{"formula": "ordered MoSe1.25Te0.75", "sg": "P3m1, #156", "case": "under biaxial strain of +3.6% in the (0001) plane, other dimensions fixed", "xc": "DFT (LDA)", "remark": "doubtful: the gap is so narrow that the bands may be crossed or inverted", "calculated smallest direct gap [eV]": 0.621}